DFT results

H$_{2}$O on Ru(0001) precovered with C5HF6O2 (hfac) at 1.3 per nm², 1.59 nm² cell, hfac: hexafluoroacetylacetonate
functional: rev-vdW-DF2
net Bader charge of the adsorbate: 0.10 e
work function change upon adsorption, ΔΦ: -0.14 eV
highest adsorbate normal-mode frequency (harmonic approximation): 3341 cm-1